SCAN+rVV10 gives Ni3Ga2Zn in P-3m1 an E_form of -0.37 eV/atom.